Computed values

At the DFT-PBEsol level, ordered Sn$_{0.5}$Ge$_{0.5}$ (space group #12) ((001)-plane biaxial strain: +1.5%) shows a lattice constant a of 6.271 Å, a lattice constant b of 5.627 Å, a lattice constant c of 5.936 Å, a density of 6.906 g/cm³, a mean distance to the nearest neighbour of 2.758 Å and a shortest distance from Sn to its first shell of neighbours of 2.879 Å.
According to SevenNet-0 (machine-learned potential), ordered Ge$_{0.75}$Si$_{0.25}$ (space group #166) ((0001)-plane biaxial strain: +2%) has an energy relative to the unstrained cell of 4.802 meV/atom and a mean in-plane stress, positive in tension of 1.671 GPa.